Simulation summary

compound	space group	system	method	result
C5H3NI2	Fmm2	-	r2SCAN+D4	crystallographic density D_x 3.07 g/cc; decomposition energy (negative if stable) 355 meV atom⁻¹
Li7NbO6	P1	-	DFT-r2SCAN	crystallographic density D_x 3.16 g/cc; E_coh 4.81 eV/atom
NaNbSe2	P63/mmc	-	r2SCAN+rVV10	crystallographic density D_x 5.64 g/cc; decomposition energy (negative if stable) -41 meV atom⁻¹; E_coh 4.53 eV/atom
K4BaP2	R-3m	-	r2SCAN+rVV10	crystallographic density D_x 2.60 g/cc; E_coh 2.38 eV/atom
Rb2Li4UO6	P-3m1	-	DFT-r2SCAN	crystallographic density D_x 4.86 g/cc; decomposition energy (negative if stable) 148 meV atom⁻¹; E_coh 4.63 eV/atom
Cu3FeO8Pd	R-3m	-	DFT-r2SCAN	crystallographic density D_x 5.75 g/cc; E_coh 3.88 eV/atom; DOS at E_F 0.454 per eV per atom
O6Se2Si	P21/c	-	DFT-PBE	crystallographic density D_x 4.06 g/cc; decomposition energy (negative if stable) 86 meV atom⁻¹; E_coh 4.47 eV/atom
CdPd2F6	I41/amd	-	DFT-r2SCAN	crystallographic density D_x 5.15 g/cc; E_coh 3.31 eV/atom
Ba2LaTaO6	Fm-3m	-	DFT-r2SCAN	crystallographic density D_x 6.97 g/cc; decomposition energy (negative if stable) 24 meV atom⁻¹; E_coh 6.65 eV/atom
Li4BaTe3	P4/mmm	-	DFT-PBEsol	crystallographic density D_x 4.46 g/cc
Ba2In6Rh9Zn2	R-3m	no spin	DFT-r2SCAN	crystallographic density D_x 9.21 g/cc; E_coh 4.10 eV/atom; DOS at E_F 0.548 per eV per atom
HOY	Pnma	-	DFT-r2SCAN	crystallographic density D_x 4.69 g/cc; decomposition energy (negative if stable) -29 meV atom⁻¹; E_coh 5.60 eV/atom